CsZnCdBO3Cl2 (space group R3) by MACE-MPA-0+D3(BJ) (machine-learned potential) => bulk modulus B0 32 GPa
HfTi2InC (space group P4/mmm) by r2SCAN+SOC => N(E) within ~0.4 eV of EF 0.695 states/eV per atom
NaLiMgCl4 (space group P2/m) by PBEsol+D3(BJ) (remark: doubtful: it includes the strain energy of another functional's geometry) => ΔE_mix vs. Cmmm Li2MgCl4 and Cmmm Na2MgCl4 -1.572 meV atom⁻¹
Ca2Al3 (space group Fdd2) by GGA-PBEsol => bulk modulus B0 47 GPa